non-crystalline SiO<sub>2</sub> carrying 4.1 Si-CH<sub>3</sub> terminations per nm² of surface, Xe atom (no bond to the surface) of reacted XeF2 (split into Xe (with no bond to the surface), CH3F (with CH3 from the slab, with no bond to the surface) and F (on Si)), surface coverage 0.69 nm⁻²
functional: HSE06 ΔSCF on r²SCAN+rVV10 geometries
remark: its lab check passed, but had no case like this; one small patch, and a learned potential made the glass; other products may be lower
xenon 3d5/2 ionisation energy referred to the adsorbate-free surface's vacuum level after calibration against a single measured line: 675.13 eV

gas-phase reaction GaH2(NEt2) → GaH + HNEt2
functional: CCSD(T)//PBE0-D3(BJ)
remark: not checked against measurements
enthalpy of activation at 298 K (one step): 237.1 kJ mol⁻¹

CH3CH2CH3 adsorbed on Ru(10-15)
functional: optB88-vdW//rev-vdW-DF2
remark: the same calculation in rev-vdW-DF2 missed its lab check on binding energies
harmonic Gibbs free energy of adsorption at 10 Pa and 200 °C: 0.47 eV
harmonic Gibbs free energy of adsorption at 10 Pa and 300 °C: 0.71 eV
harmonic Gibbs free energy of adsorption at 10 Pa and 400 °C: 0.94 eV

(2×1) Si(100) with one chlorine atom chemisorbed on each atom of the surface dimers, etch step (*Si)2(*SiCl)SiCl + CF2(g) → (*Si)2SiCl-CF2-*SiCl (CF2 inserting into the Si-Si dimer bond), periodic slab with a lateral area of 1.18 nm²
functional: RPBE//r²SCAN+rVV10
remark: not checked against measurements
adsorption energy ΔE<sub>ads</sub> of the unreacted species (more negative = more strongly bound): 0.08 eV
reaction energy ΔE<sub>r</sub> (product relative to isolated reactants): -1.04 eV

gas-phase dissociative ionization e⁻ + MoOCl(NMe2) → MoCl(NMe2) + O⁺ + 2 e⁻
functional: r²SCAN-D4//ωB97X-D3(BJ)
remark: not checked against measurements; a ground state's spin is unsure
thermochemical threshold E<sub>th</sub>(0 K): 20.32 eV

hydroxylated (-111) surface of monoclinic ZrO<sub>2</sub> with 4.5 bridging OH groups per nm², band of the rock of CH3 bonded to Si (mixed with the antisymmetric Si-C stretch of CH3 bonded to Si; the 2nd highest in wavenumber of 3 such; 2 modes per cell) at the reacting site after the step O-H* + SiMe3(NMe2) → O-SiMe3* + HNMe2, lateral cell size 1.3 nm²
functional: r²SCAN+rVV10
remark: such values missed their lab check in r2SCAN+rVV10; the product may have lower forms
lower end of the band's harmonic frequency range: 750 cm^-1
ω<sub>harm</sub> (highest mode of the band): 763 cm^-1

amorphous 2:1:3 indium-gallium-zinc oxide, Zn atom (bonded to 4 O at 1.94 to 2.21 Å), melt-quench model no. 1, without defects
functional: LAK on r²SCAN geometries
remark: such values missed their lab check; a learned potential made the glass
⁶⁷Zn quadrupole coupling constant (C_Q): 28.8 MHz

O at an interstitial site in amorphous Ga-Zn oxide (Ga:Zn = 1:5 at. ratio), site that at defect charge 0 hosts a peroxo group, with two O–Zn bonds of 1.93 and 2.08 Å from one O and two of 1.94 and 1.98 Å from the other
functional: DFT-HSE06
remark: a learned potential made the glass; not checked against measurements, and a related check on crystals missed; one site in one model; includes a lasting rearrangement of the glass
transition level ε(-2/0) measured from the VBM: 1.32 eV